Compound, Symmetry, Functional, Formation energy per atom [eV per atom]
kosmochlor (NaCrSi2O6), -, PBE+U, -2.79
cesium samarium cadmium selenide (CsSmCdSe3), Cmcm, HSE06+D3, -1.58